r2SCAN predicts that Y3RhPt2InSn2 (Amm2) has a volume of 21 Å³ per atom.